{"compound": "unsupported (111) nanosheet comprising 2 cationic layers of orthorhombic Pbcn-Hf0.5Zr0.5O2", "system": "indexed on a 4.9 × 5.7 × 5.2 Å cell, Hf and Zr in alternate planes, bare", "method": "r2SCAN+rVV10", "remark": "not checked against measurements; the film left that phase as it relaxed, and what it became depends on the search", "excess normal force per unit width per face along the 7.18 Å cell edge (positive in tension) [N/m]": 3.74, "excess in-plane normal force per unit width per face perpendicular to the 7.18 Å cell edge (positive in tension) [N/m]": 2.82, "absolute in-plane excess shear stress per surface parallel to the 7.18 Å cell edge [N/m]": 2.22}